Computed values

According to r2SCAN, polar orthorhombic (Pca21) Hf0.5Zr0.5O2 with N on 1.56% of the anion sites and F on 1.56% of the anion sites (stress-free, one quasi-random Hf16Zr16O62NF cell) has a mean static permittivity (at fixed strain) of 23.4, a static permittivity along the long axis a (at fixed strain) of 20.4, a static permittivity along b (at fixed strain) of 25.0 and a static permittivity along the polar axis c (at fixed strain) of 24.6. At the r2SCAN level, a Ga atom (bonded to 4 O; 3.73 Å from the defect) at an O vacancy holding two H (charge 0; as two H on metals; the missing O was bonded to 1 In, 2 Ga and 1 Zn; nearest metals Zn at 1.9 Å, Ga at 2.0 Å, In at 2.2 Å, Ga at 3.0 Å and Ga at 3.2 Å) in amorphous oxide with a metal composition of In:Ga:Zn = 1:2:1 (remark: such values missed their lab check; a learned potential made the glass; includes a lasting rearrangement of the glass) shows a quadrupole coupling C_Q of ⁷¹Ga of 39.0 MHz and a field-gradient asymmetry η of 0.28.